Q: What does RPBE give for Rh substituting for Si in CoSi (P213) (remark: it's magnetic in only some functionals)?
A: The local magnetic moment of the Rh defect atom along the cell's is 0.00 μB.